Simulation summary

When substitutional Mo in diamond cubic silicon (Fd-3m) (charge 0, spin 1, about Td symmetry, nucleus: Si with 3 Si at 2.35 Å and 1 Mo at 2.45 Å, 2.45 Å from the atom with the most spin, mean of 4 alike) is calculated with HSE06 (remark: the isotropic part lacks core polarization), the smallest-magnitude principal value of the ²⁹Si hyperfine tensor is 35.0 MHz, the median-magnitude eigenvalue of A(²⁹Si) is 35.0 MHz and the largest-magnitude principal value of the ²⁹Si hyperfine tensor is 41.3 MHz.
When Cu replacing Si in 4H-silicon carbide (P6$_{3}$mc) (4H polytype, charge 0, spin 3/2, on the hexagonal site of Si, about C3v symmetry, nucleus: Si with 4 C at 1.86 to 1.89 Å, 3.09 Å from the atom with the most spin, mean of 6 alike) is calculated with HSE06 (remark: the isotropic part lacks core polarization), the smallest-magnitude principal value of the ²⁹Si hyperfine tensor is 4.16 MHz, the median-magnitude eigenvalue of A(²⁹Si) is 5.65 MHz and the largest-magnitude principal value of the ²⁹Si hyperfine tensor is 5.75 MHz.
When the complex formed by C replacing Si and C replacing Si in low quartz (silica) (charge +1, spin 1/2, about C1 symmetry, nucleus: Si with 4 O at 1.61 Å, 3.53 Å from the atom with the most spin) is calculated with HSE06 (remark: the isotropic part lacks core polarization), the smallest-magnitude principal value of the ²⁹Si hyperfine tensor is 0.44 MHz, the median-magnitude eigenvalue of A(²⁹Si) is 1.68 MHz and the largest-magnitude principal value of the ²⁹Si hyperfine tensor is 1.76 MHz.